Formula; Case; Theory; Remark; Segregation energy at the most stable site, relative to a substitutional site in bulk Ru (negative = favorable segregation) [eV]
Ru (hcp) sigma-7 (21-30)[0001] symmetric tilt boundary containing S; one segregated atom for every 0.61 nm² of boundary; r2SCAN meta-GGA; this method missed its lab check; -2.45